HSE06 run on La4AgAuSi4 in Cm (remark: doubtful: it includes the strain energy of another functional's geometry) finished: ΔHf = -0.77 eV atom⁻¹
PBEsol run on Al3B4N7 in R3m finished: ΔHf = -1.07 eV atom⁻¹
WC run on Hf3Ti2W in Cmmm finished: ΔHf = 0.09 eV atom⁻¹
MS1 run on Y2Ni2Te in P-6m2 (remark: doubtful: it includes the strain energy of another functional's geometry) finished: ΔHf = -0.81 eV atom⁻¹
PBEsol run on Cu2CdSiSSe3 in Cm finished: ΔHf = -0.41 eV atom⁻¹
LDA run on Pt16BiSb in C2/m (remark: doubtful: it includes the strain energy of another functional's geometry) finished: ΔHf = -0.01 eV atom⁻¹
r2SCAN+rVV10 run on Ti5O9 in P-1 (remark: doubtful: it includes the strain energy of another functional's geometry) finished: ΔHf = -3.34 eV atom⁻¹; vs observed: formation enthalpy = -4319.5 kJ/mol (298 K)
PBEsol run on Mg5Rh4Pt in P4/mmm finished: ΔHf = -0.48 eV atom⁻¹
HSE06 run on Fe2CoPt7Ni4 in P4mm (remark: doubtful: the cell isn't fully relaxed) finished: ΔHf = -0.42 eV atom⁻¹
PBEsol run on AcLaTl2Te3Se in Pm finished: ΔHf = -1.14 eV atom⁻¹
MACE-MPA-0 (machine-learned potential) run on Ba2Y2SbAs in Cmcm finished: ΔHf = -0.87 eV atom⁻¹
SevenNet-l3i5 (machine-learned potential) run on Y6AsBi5 in C2/m finished: ΔHf = -0.99 eV atom⁻¹